compound; space group; case; experimental value; functional; result
ordered In0.375Al0.625P; Cm; neutral antisite aluminum on the phosphorus sublattice (Al_P) (site 7 of 8), 32 atoms per supercell; -; HSE06+D3(BJ); computed HOMO-LUMO energy gap ΔEHL 0.000 eV
zirconia; Pnma; substitutional nitrogen on the oxygen site (N_O) (3-fold site), x_N = 12.5%; ZrO2 (phase not stated): band gap 5.8 eV (gate oxide); HSE06@PBE; "computed widest DOS gap near the Fermi level EF 2.950 eV; computed HOMO-LUMO energy gap ΔEHL 1.775 eV; M_tot per cell 1 μ_B; highest spin magnetic moment among all atomic sites 0.263 μ_B"
SiO2; P212121; Ga substituting for Si (site 1 of 2), 1 in 8; -; DFT-PBEsol; "a 7.160 Å; b 7.338 Å; c-axis length 7.161 Å; average nearest-neighbor distance at the 4-coordinate dopant site 1.821 Å; relative variation of the volume per atom 5.078 %"
Re2Ni4GaAl; C2/m; -; -; DFT-r2SCAN; electronic density of states near the Fermi level (within about 0.2 eV) 1.050 states/eV per atom
MoReS4; Cm; -; -; optB88-vdW; V/N 18.2 Å3/atom
Ga2AlAs3; Imm2; (010) surface, 6.1 Å film; -; PBE+D3; computed Eg 0.38 eV
ordered Mg1.5Zn0.5SnO4; Pm; -; -; DFT-PBE; V/N 11.6 Å3/atom
Cd2P3I; C2/c; -; -; DFT-PBEsol; average nearest-neighbor distance around I (CN = 4) 3.106 Å